Computed values

* TiZr2HfO8 [I-42m, #121], +2% biaxial strain in (001), no Poisson relaxation: HSE06 average nearest-neighbor distance 1.992 Å, shortest bond length from Hf to its first coordination sphere 2.215 Å, distance from Hf to its farthest first-shell neighbor 2.222 Å